r²SCAN gives D019 WIr3 (space group P63/mmc) a mass per unit volume of 21.86 g/cm3, a formation energy ΔE$_{cp}$ relative to the most competing phases of -65 meV/atom, an E$_{coh}$ of 7.70 eV/atom and a density of states at the Fermi level of 0.50 per eV per atom.